Simulation summary

compound & system & method & remark & segregation energy at the most stable site, relative to an interstitial site in bulk CoSi (negative = favourable) [eV] \\
\hline
N in an interstitial site at the commensurate B20 CoSi(001)/TiN(111) interface with Ti termination on the TiN side & areal solute density 1/1.15 nm⁻², commensurate 6:15 surface cells, θ = 0°, ε(TiN) = 1.5%, -2.4% & r²SCAN & not checked against measurements; an idealized interface, with no sites tried inside the TiN; the host has moments that may be an artifact; the interface was relaxed in a higher electronic state & -3.70 \\